Computed values

r2SCAN+SOC run on Al2Au2Sr [P4/nmm], neutral aluminum antisite on the gold site (AlAu) (5-fold site), 40-atom simulation cell, with respect to the elemental phases (remark: doubtful: it includes the strain energy of another functional's geometry) finished: formation energy E_f = 1.26 eV
r2SCAN meta-GGA run on CdHgTe2, copper incorporated on the mercury sublattice (CuHg) in a sheet, 1/8 substitution finished: a-axis lattice constant = 6.345 Å, vertical height h between the lowest and highest atoms = 3.897 Å, average distance from the dopant site to its 2 nearest neighbors = 2.558 Å, per-atom area change ΔA/A_0 = -2.486 %
DFT-LDA run on SnSi3CGe3 [Pmm2], P substituting for C, 1 in 4 (remark: doubtful: it includes the strain energy of another functional's geometry) finished: substitutional energy = -2.04 eV
PET-OMat-S (machine-learned potential) run on Ag3Pd4Te [I4/mmm], neutral silver vacancy defect (VAg) (14-fold site), 32-atom simulation cell, with respect to the elemental phases finished: formation energy E_f = 0.99 eV